Simulation summary

antimony-doped ZrO2, monoclinic P21/c polymorph, 18.8% cation-site substitution, 4.69% of O sites vacant as compensation (relaxed lattice parameters and positions (zero stress), one Zr26Sb6O61 SQS, no configurational averaging) was studied in HSE, where its average clamped static dielectric constant equals 22.9, its smallest principal value of εr^S (static) equals 19.4, its middle eigenvalue of the static dielectric tensor at fixed strain equals 23.0 and its highest principal static k value at fixed strain equals 26.2.
germanium-doped tetragonal-phase Hf0.5Zr0.5O2 (P42/nmc), doping level 6.25% of cation sites (lattice-matched to the polar phase's (111) plane under 0% biaxial strain, own minimum-energy orientation, cation disorder from a single Hf15Zr15Ge2O64 SQS) was studied in r²SCAN (remark: the same calculation in r2SCAN+rVV10 missed its lab check; the tetragonal cell is distorted, and is tetragonal only on average), where its average clamped static dielectric constant equals 39.2, its static εzz at fixed strain, z along the film normal and the fourfold axis at about 55° to z equals 42.8, its smallest principal value of εr^S (static) equals 18.0, its middle eigenvalue of the static dielectric tensor at fixed strain equals 45.7 and its highest principal static k value at fixed strain equals 53.8.
HfO2:Ti (Pca2₁, Ti on 12.5% of cation sites) ((001) thin film under -2% biaxial strain, one quasirandom Hf28Ti4O64 supercell) was studied in GGA-PBEsol (remark: not checked against measurements), where its average clamped static dielectric constant equals 23.8, its through-thickness static dielectric constant at fixed strain equals 24.2, its mean high-frequency relative permittivity equals 5.47, its static dielectric constant along the long a axis at fixed strain equals 21.7, its strain-clamped static dielectric constant εbb equals 25.7 and its κ along the polar axis c (static, fixed strain) equals 24.2.
Within LDA, Ge:ZrO2, tetragonal P42/nmc, 6.25% cation-site substitution with 1.56% O-site vacancies that are not charge-compensated (relaxed lattice parameters and positions (zero stress), one Zr30Ge2O63 SQS, no configurational averaging) (remark: the same calculation in r2SCAN+rVV10 missed its lab check) is found to have an average clamped static dielectric constant of 36.3, a smallest principal value of εr^S (static) of 22.5, a middle eigenvalue of the static dielectric tensor at fixed strain of 42.5 and a highest principal static k value at fixed strain of 43.7.
Hf0.5Zr0.5O2:Al,Ce (P21/c monoclinic), Al on 12.5% and Ce on 6.25% of cation sites, compensating vacancies on 3.12% of O sites (relaxed lattice parameters and positions (zero stress), one Hf13Zr13Al4Ce2O62 SQS, no configurational averaging) was studied in LDA, where its average clamped static dielectric constant equals 19.5, its smallest principal value of εr^S (static) equals 16.5, its middle eigenvalue of the static dielectric tensor at fixed strain equals 19.4 and its highest principal static k value at fixed strain equals 22.4.
monoclinic P21/c HfO2 doped with 3.12% Ce on the cation sites (relaxed lattice parameters and positions (zero stress), one Hf31CeO64 SQS, no configurational averaging) was studied in HSE, where its average clamped static dielectric constant equals 17.4, its smallest principal value of εr^S (static) equals 14.7, its middle eigenvalue of the static dielectric tensor at fixed strain equals 17.8 and its highest principal static k value at fixed strain equals 19.6.
perovskite SrTiO3 with 4 Ca for Sr in 8 formula units (one quasi-random cell, (001) film at 0% biaxial strain, space group Pm, pseudocubic axes a ≤ b, single domain at 0 K and fixed strain) was studied in r²SCAN+rVV10 with PBEsol's Born charges and ε∞ (remark: this method missed its lab check; the perovskite cell's tilts and polarity may come from its cation order; for one orientation of the dopants; the cell is polar, so this may be a frozen ferroelectric's response; omits the quantum motion that keeps real SrTiO3 non-polar), where its ⟨εs⟩ equals 376, its static εr perpendicular to the film surface equals 169, its a-axis static dielectric constant equals 52.6, its static permittivity εb equals 910 and its static permittivity parallel to the c axis equals 169.
Within LDA, Ge-doped polar orthorhombic (Pca2_1) Hf0.5Zr0.5O2 with Ge on 6.25% of the cation sites and uncompensated vacancies on 1.56% of the O sites (relaxed lattice parameters and positions (zero stress), one Hf15Zr15Ge2O63 SQS, no configurational averaging) (remark: not checked against measurements) is found to have an average clamped static dielectric constant of 25.0, a mean high-frequency relative permittivity of 5.37, a static dielectric constant along the long a axis at fixed strain of 23.8, a strain-clamped static dielectric constant εbb of 26.0 and a κ along the polar axis c (static, fixed strain) of 25.3.
Within LDA, anatase-phase TiO2 with 2 Er substituted for Ti and 1 O atom removed in a cell of 16 formula units (lowest arrangement found, stress-free, space group Pm, the ideal anatase cell's axes a ≤ b, single domain at 0 K and fixed strain) (remark: the same calculation in r2SCAN+rVV10 missed its lab check; the anatase cell is probably only metastable; a very soft mode makes the permittivity uncertain along one axis; functionals disagree on whether it's polar; the cell is polar, so this may be a frozen ferroelectric's response) is found to have a ⟨εs⟩ of 71.2, an a-axis static dielectric constant of 139, a static permittivity εb of 52.2 and a static permittivity parallel to the c axis of 22.5.
Within r²SCAN, monoclinic (P21/c) HfO2 with Co on 9.38% of the cation sites and compensating vacancies on 4.69% of the O sites (stress-free, one quasi-random Hf29Co3O61 cell) is found to have an average clamped static dielectric constant of 16.7, a smallest principal value of εr^S (static) of 14.7, a middle eigenvalue of the static dielectric tensor at fixed strain of 17.5 and a highest principal static k value at fixed strain of 18.1.
Within LDA, P42/nmc-phase Hf0.5Zr0.5O2 whose cation sites are 6.25% Mg and whose O sites are 3.12% vacant, the vacancies compensating the dopant (lattice-matched to the polar phase's (111) plane under +2% biaxial strain, own minimum-energy orientation, cation disorder from a single Hf15Zr15Mg2O62 SQS) (remark: the same calculation in r2SCAN+rVV10 missed its lab check; the tetragonal cell is distorted, and is tetragonal only on average) is found to have an average clamped static dielectric constant of 27.3, a static εzz at fixed strain, z along the film normal and the fourfold axis at about 55° to z of 23.1, a smallest principal value of εr^S (static) of 20.8, a middle eigenvalue of the static dielectric tensor at fixed strain of 29.0 and a highest principal static k value at fixed strain of 32.3.
cerium-doped tetragonal-phase ZrO2 (P42/nmc), doping level 12.5% of cation sites (lattice-matched to the polar phase's (111) plane under -2% biaxial strain, own minimum-energy orientation, cation disorder from a single Zr28Ce4O64 SQS) was studied in GGA-PBEsol (remark: the same calculation in r2SCAN+rVV10 missed its lab check), where its average clamped static dielectric constant equals 47.0, its static εzz at fixed strain, z along the film normal and the fourfold axis at about 55° to z equals 62.8, its smallest principal value of εr^S (static) equals 22.4, its middle eigenvalue of the static dielectric tensor at fixed strain equals 40.8 and its highest principal static k value at fixed strain equals 77.6.